Compound; Symmetry; Theory; Remark; Enthalpy of mixing ΔH_mix from the P3m1 end members InGaSb2 and InGaP2 [meV per atom]
monoclinic GaInSbP; Cm; DFT-LDA; doubtful: it includes the strain energy of another functional's geometry; 2.832